| Compound | System | Method | Remark | Result |
|---|---|---|---|---|
| non-crystalline Ga-Zn oxide of metal composition Ga:Zn = 1:2 | O atom (bonded to 4 Zn; 2.69 Å from the defect) at interstitial H (charge -1; as a hydroxyl; nearest metals Zn at 2.4 Å, Zn at 2.5 Å, Zn at 2.6 Å, Zn at 2.6 Å and Ga at 3.2 Å) | LAK on r2SCAN geometries | such values missed their lab check; a learned potential made the glass; metals trap two of the electrons, and in HSE06 such forms are almost never as stable as charge +1; includes a lasting rearrangement of the glass; the sign means little, as η is near 1 | quadrupole coupling C_Q of ¹⁷O 2.78 MHz |
| InGaZnO4 (amorphous, low density, 5.24 g/cm³) | O atom (bonded to 1 In and 2 Zn; to 2 In and 1 Zn without the defect; 2.63 Å from the defect) at an O vacancy with one H 2.3 Å away (charge +1; as H on metal; the missing O was bonded to 1 In, 1 Ga and 1 Zn; the metals nearest to the vacant site are In at 2.1 Å, Zn at 2.4 Å, Ga at 3.3 Å, In at 3.5 Å and Zn at 3.7 Å) | HSE06 on r2SCAN geometries | such values missed their lab check; a learned potential made the glass; includes a lasting rearrangement of the glass; the sign means little, as η is near 1 | quadrupole coupling C_Q of ¹⁷O 4.40 MHz |
| non-crystalline In-Ga oxide of metal composition In:Ga = 1:5 | O atom (bonded to 3 Ga at 1.84 to 2.25 Å), quenched, defect-free, sample ID 6 | DFT (r2SCAN) | such values missed their lab check; a learned potential made the glass | quadrupole coupling C_Q of ¹⁷O 5.47 MHz; field-gradient asymmetry η 0.26 |
| a-In–Ga–Zn–O with cation ratio In:Ga:Zn = 3:1:1 | O atom (bonded to 2 In and 1 Ga; 2.73 Å from the defect) at interstitial H (charge -1; as a hydroxyl; nearest metals Zn at 2.5 Å, Ga at 2.7 Å, In at 2.7 Å, Zn at 2.7 Å and In at 2.9 Å) | DFT (r2SCAN) | such values missed their lab check; a learned potential made the glass; it may ionize in a larger cell; metals trap two of the electrons, and in HSE06 such forms are almost never as stable as charge +1 | quadrupole coupling C_Q of ¹⁷O 1.94 MHz; field-gradient asymmetry η 0.85 |
| amorphous Ga2O3 | O atom (bonded to 3 Ga at 1.79 to 1.94 Å), defect-free, quenched sample 8 | HSE06 on r2SCAN geometries | such values missed their lab check; a learned potential made the glass | quadrupole coupling C_Q of ¹⁷O 4.97 MHz |
| amorphous Ga-Zn oxide (Ga:Zn = 2:1) | O atom (bonded to 2 Ga and 2 Zn; 3.00 Å from the defect) at an O vacancy (charge +2; the missing O was bonded to 2 Ga and 1 Zn; nearest metals Ga at 1.9 Å, Ga at 2.0 Å, Zn at 2.0 Å, Zn at 3.2 Å and Ga at 3.3 Å) | DFT (r2SCAN) | such values missed their lab check; a learned potential made the glass; includes a lasting rearrangement of the glass; the sign means little, as η is near 1 | quadrupole coupling C_Q of ¹⁷O 2.03 MHz; field-gradient asymmetry η 0.98 |
| a-In–Ga–Zn–O with cation ratio In:Ga:Zn = 2:3:1 | O atom (bonded to 2 Ga and 1 Zn at 1.84 to 1.99 Å), quenched, defect-free, sample ID 7 | DFT (r2SCAN) | such values missed their lab check; a learned potential made the glass | quadrupole coupling C_Q of ¹⁷O 4.13 MHz; field-gradient asymmetry η 0.88 |
| amorphous Ga-Zn oxide (Ga:Zn = 1:1) | O atom (bonded to 2 Ga and 2 Zn at 1.85 to 2.21 Å), defect-free, quenched sample 7 | DFT (r2SCAN) | such values missed their lab check; a learned potential made the glass | quadrupole coupling C_Q of ¹⁷O 3.77 MHz; field-gradient asymmetry η 0.16 |
| non-crystalline In-Ga oxide of metal composition In:Ga = 2:1 | O atom (bonded to 2 In and 1 Ga; 3.27 Å from the defect) at interstitial H (charge -1; as a hydroxyl; nearest metals In at 2.6 Å, In at 2.6 Å, In at 2.6 Å, Ga at 2.8 Å and In at 2.9 Å) | DFT (r2SCAN) | such values missed their lab check; a learned potential made the glass; it may ionize in a larger cell; metals trap two of the electrons, and in HSE06 such forms are almost never as stable as charge +1 | quadrupole coupling C_Q of ¹⁷O 5.44 MHz; field-gradient asymmetry η 0.41 |
| a-In–Ga–Zn–O with cation ratio In:Ga:Zn = 10:1:1 | O atom (bonded to 3 In; to 4 In without the defect; 2.64 Å from the defect) at an O vacancy (charge +2; the missing O was bonded to 4 In; nearest metals In at 2.3 Å, In at 2.5 Å, In at 2.5 Å, In at 3.1 Å and In at 3.6 Å) | LAK on r2SCAN geometries | such values missed their lab check; a learned potential made the glass; the sign means little, as η is near 1 | quadrupole coupling C_Q of ¹⁷O -3.63 MHz |
| amorphous In-Zn oxide (In:Zn = 1:3) | O atom (bonded to 4 Zn; 3.88 Å from the defect) at an O vacancy holding one H (charge -1; as H on metal; the missing O was bonded to 3 In and 1 Zn; nearest metals In at 1.6 Å, In at 2.0 Å, Zn at 2.3 Å, In at 2.7 Å and In at 3.6 Å) | DFT (r2SCAN) | such values missed their lab check; a learned potential made the glass; it may ionize in a larger cell; metals trap two of the electrons, and in HSE06 such forms are almost never as stable as charge +1 | quadrupole coupling C_Q of ¹⁷O -2.65 MHz; field-gradient asymmetry η 0.65 |
| a-In–Ga–Zn–O with cation ratio In:Ga:Zn = 4:1:1 | O atom (bonded to 2 In and 2 Zn; 2.94 Å from the defect) at an O vacancy (charge +2; the missing O was bonded to 3 In and 2 Zn; nearest metals In at 2.3 Å, Zn at 2.5 Å, In at 2.5 Å, Zn at 2.5 Å and In at 2.6 Å) | HSE06 on r2SCAN geometries | such values missed their lab check; a learned potential made the glass; includes a lasting rearrangement of the glass | quadrupole coupling C_Q of ¹⁷O -1.87 MHz |
| non-crystalline In-Ga oxide of metal composition In:Ga = 1:1 | O atom (bonded to 2 In and 2 Ga at 1.85 to 2.50 Å), quenched, defect-free, sample ID 5 | DFT (r2SCAN) | such values missed their lab check; a learned potential made the glass | quadrupole coupling C_Q of ¹⁷O 3.59 MHz; field-gradient asymmetry η 0.77 |
| non-crystalline In-Ga oxide of metal composition In:Ga = 1:2 | O atom (bonded to 2 In and 1 Ga; 3.20 Å from the defect) at an O vacancy (charge +2; the missing O was bonded to 1 In and 2 Ga; nearest metals Ga at 2.1 Å, Ga at 2.2 Å, In at 2.9 Å, In at 3.3 Å and Ga at 3.4 Å) | LAK on r2SCAN geometries | such values missed their lab check; a learned potential made the glass | quadrupole coupling C_Q of ¹⁷O 4.47 MHz |
| a-In–Ga–Zn–O with cation ratio In:Ga:Zn = 2:1:2 | O atom (bonded to 1 In, 1 Ga and 1 Zn; 3.41 Å from the defect) at an O vacancy with one H 2.2 Å away (charge -1; as H on metal; the missing O was bonded to 1 In and 3 Zn; the metals nearest to the vacant site are Zn at 1.5 Å, In at 1.9 Å, Zn at 2.4 Å, Zn at 2.5 Å and Zn at 3.7 Å) | HSE06 on r2SCAN geometries | such values missed their lab check; a learned potential made the glass; metals trap two of the electrons, and in HSE06 such forms are almost never as stable as charge +1 | quadrupole coupling C_Q of ¹⁷O 5.28 MHz |
| amorphous In-Ga-Zn oxide (In:Ga:Zn = 3:1:2) | O atom (bonded to 2 In and 1 Zn; 3.45 Å from the defect) at an O vacancy (charge +2; the missing O was bonded to 2 In, 1 Ga and 1 Zn; nearest metals In at 2.0 Å, Ga at 2.1 Å, In at 2.6 Å, Zn at 2.8 Å and Zn at 3.2 Å) | LAK on r2SCAN geometries | such values missed their lab check; a learned potential made the glass; includes a lasting rearrangement of the glass | quadrupole coupling C_Q of ¹⁷O 4.79 MHz |
| a-In–Ga–Zn–O with cation ratio In:Ga:Zn = 1:3:6 | O atom (bonded to 2 In and 1 Ga; 2.40 Å from the defect) at interstitial H (charge +1; as a hydroxyl; nearest metals Ga at 2.4 Å, Ga at 2.5 Å, Zn at 2.8 Å, In at 3.4 Å and Zn at 3.5 Å) | LAK on r2SCAN geometries | such values missed their lab check; a learned potential made the glass | quadrupole coupling C_Q of ¹⁷O 2.02 MHz |
| amorphous In-Ga-Zn oxide (In:Ga:Zn = 1:1:2) | O atom (bonded to 2 Ga and 1 Zn; 3.16 Å from the defect) at an O vacancy with one H 3.7 Å away (charge -1; as H on metal; the missing O was bonded to 2 Ga and 1 Zn; the metals nearest to the vacant site are Zn at 1.4 Å, In at 1.9 Å, Zn at 2.3 Å, Ga at 3.0 Å and Zn at 3.3 Å) | LAK on r2SCAN geometries | such values missed their lab check; a learned potential made the glass; metals trap two of the electrons, and in HSE06 such forms are almost never as stable as charge +1 | quadrupole coupling C_Q of ¹⁷O 5.11 MHz |
| non-crystalline Ga-Zn oxide of metal composition Ga:Zn = 1:5 | O atom (bonded to 4 Zn; 3.15 Å from the defect) at interstitial H (charge +1; as a hydroxyl; nearest metals Zn at 2.3 Å, Zn at 2.5 Å, Zn at 2.5 Å, Zn at 2.6 Å and Zn at 2.7 Å) | DFT (r2SCAN) | such values missed their lab check; a learned potential made the glass | quadrupole coupling C_Q of ¹⁷O -1.58 MHz; field-gradient asymmetry η 0.35 |
| a-In–Ga–Zn–O with cation ratio In:Ga:Zn = 2:1:1 | O atom (bonded to 3 In; 2.65 Å from the defect) at an O vacancy holding one H (charge -1; as H on metal; the missing O was bonded to 1 In, 2 Ga and 1 Zn; nearest metals Ga at 1.6 Å, Ga at 1.6 Å, Zn at 2.1 Å, In at 2.1 Å and In at 3.7 Å) | HSE06 on r2SCAN geometries | such values missed their lab check; a learned potential made the glass; it may ionize in a larger cell; metals trap two of the electrons, and in HSE06 such forms are almost never as stable as charge +1 | quadrupole coupling C_Q of ¹⁷O -3.17 MHz |
| amorphous In-Ga-Zn oxide (In:Ga:Zn = 2:1:3) | O atom (bonded to 2 In and 2 Zn at 1.93 to 2.19 Å), defect-free, quenched sample 7 | DFT (r2SCAN) | such values missed their lab check; a learned potential made the glass; the sign means little, as η is near 1 | quadrupole coupling C_Q of ¹⁷O 2.32 MHz; field-gradient asymmetry η 0.91 |
| amorphous In-Ga-Zn oxide (In:Ga:Zn = 1:2:1) | O atom (bonded to 3 In and 1 Ga at 1.86 to 2.32 Å), defect-free, quenched sample 5 | DFT (r2SCAN) | such values missed their lab check; a learned potential made the glass; the sign means little, as η is near 1 | quadrupole coupling C_Q of ¹⁷O -2.46 MHz; field-gradient asymmetry η 0.90 |
| non-crystalline In-Zn oxide of metal composition In:Zn = 1:2 | O atom (bonded to 1 In and 2 Zn; 2.90 Å from the defect) at an O vacancy with one H 2.6 Å away (charge -1; as H on metal; the missing O was bonded to 2 In and 1 Zn; the metals nearest to the vacant site are Zn at 1.7 Å, In at 1.7 Å, In at 1.9 Å, In at 3.2 Å and Zn at 3.7 Å) | DFT (r2SCAN) | such values missed their lab check; a learned potential made the glass; metals trap two of the electrons, and in HSE06 such forms are almost never as stable as charge +1 | quadrupole coupling C_Q of ¹⁷O 3.18 MHz; field-gradient asymmetry η 0.54 |
| non-crystalline In-Zn oxide of metal composition In:Zn = 1:1 | O atom (bonded to 2 In and 2 Zn; 3.97 Å from the defect) at an O vacancy with one H 4.2 Å away (charge +1; as H on metal; the missing O was bonded to 3 In and 1 Zn; the metals nearest to the vacant site are In at 2.0 Å, In at 2.3 Å, In at 2.5 Å, Zn at 2.6 Å and Zn at 2.6 Å) | LAK on r2SCAN geometries | such values missed their lab check; a learned potential made the glass | quadrupole coupling C_Q of ¹⁷O 2.58 MHz |
| non-crystalline Ga-Zn oxide of metal composition Ga:Zn = 5:1 | O atom (bonded to 3 Ga; 3.70 Å from the defect) at an O vacancy with one H 3.9 Å away (charge +1; as H on metal; the missing O was bonded to 3 Ga; the metals nearest to the vacant site are Ga at 1.8 Å, Ga at 2.1 Å, Ga at 2.4 Å, Ga at 2.9 Å and Ga at 3.2 Å) | LAK on r2SCAN geometries | such values missed their lab check; a learned potential made the glass | quadrupole coupling C_Q of ¹⁷O 5.89 MHz |
| amorphous In-Ga-Zn oxide (In:Ga:Zn = 1:3:2) | O atom (bonded to 2 Ga and 1 Zn at 1.81 to 2.01 Å), defect-free, quenched sample 6 | HSE06 on r2SCAN geometries | such values missed their lab check; a learned potential made the glass | quadrupole coupling C_Q of ¹⁷O 6.35 MHz |
| non-crystalline In-Zn oxide of metal composition In:Zn = 5:1 | O atom (bonded to 3 In and 1 Zn; 3.68 Å from the defect) at interstitial H (charge -1; as a hydroxyl; nearest metals In at 2.6 Å, In at 2.8 Å, In at 2.8 Å, In at 2.8 Å and In at 2.8 Å) | LAK on r2SCAN geometries | such values missed their lab check; a learned potential made the glass; it may ionize in a larger cell; metals trap two of the electrons, and in HSE06 such forms are almost never as stable as charge +1; includes a lasting rearrangement of the glass | quadrupole coupling C_Q of ¹⁷O -2.20 MHz |
| a-In–Ga–Zn–O with cation ratio In:Ga:Zn = 1:1:4 | O atom (bonded to 1 In and 2 Ga at 1.83 to 2.18 Å), quenched, defect-free, sample ID 6 | DFT (r2SCAN) | such values missed their lab check; a learned potential made the glass | quadrupole coupling C_Q of ¹⁷O 4.27 MHz; field-gradient asymmetry η 0.31 |
| non-crystalline In-Zn oxide of metal composition In:Zn = 2:1 | O atom (bonded to 3 In and 1 Zn; 3.96 Å from the defect) at interstitial H (charge -1; as a hydroxyl; nearest metals Zn at 2.2 Å, In at 2.3 Å, In at 2.4 Å, In at 2.6 Å and Zn at 2.7 Å) | LAK on r2SCAN geometries | such values missed their lab check; a learned potential made the glass; it may ionize in a larger cell; metals trap two of the electrons, and in HSE06 such forms are almost never as stable as charge +1; includes a lasting rearrangement of the glass | quadrupole coupling C_Q of ¹⁷O 3.04 MHz |
| non-crystalline In-Ga oxide of metal composition In:Ga = 3:1 | O atom (bonded to 3 In and 1 Ga; 2.52 Å from the defect) at an O vacancy holding one H (charge -1; as H on metal; the missing O was bonded to 3 In and 1 Ga; nearest metals Ga at 1.7 Å, In at 1.9 Å, In at 2.4 Å, In at 2.5 Å and In at 3.6 Å) | LAK on r2SCAN geometries | such values missed their lab check; a learned potential made the glass; it may ionize in a larger cell; metals trap two of the electrons, and in HSE06 such forms are almost never as stable as charge +1; the sign means little, as η is near 1 | quadrupole coupling C_Q of ¹⁷O -2.99 MHz |
| a-In–Ga–Zn–O with cation ratio In:Ga:Zn = 1:4:1 | O atom (bonded to 1 In and 2 Ga; 2.70 Å from the defect) at an O vacancy holding two H (charge +2; as one H on metal and a hydroxyl; the missing O was bonded to 3 Ga and 1 Zn; nearest metals Ga at 1.8 Å, Ga at 2.0 Å, Ga at 2.4 Å, Zn at 2.7 Å and Ga at 3.5 Å) | HSE06 on r2SCAN geometries | such values missed their lab check; a learned potential made the glass | quadrupole coupling C_Q of ¹⁷O 5.56 MHz |
| a-In–Ga–Zn–O with cation ratio In:Ga:Zn = 5:1:6 | O atom (bonded to 2 In and 2 Zn; 2.97 Å from the defect) at interstitial H (charge -1; as H on metal; nearest metals Zn at 1.6 Å, Zn at 1.9 Å, In at 2.0 Å, Zn at 2.2 Å and In at 3.4 Å) | DFT (r2SCAN) | such values missed their lab check; a learned potential made the glass; usually not the lowest form at this charge | quadrupole coupling C_Q of ¹⁷O 4.35 MHz; field-gradient asymmetry η 0.23 |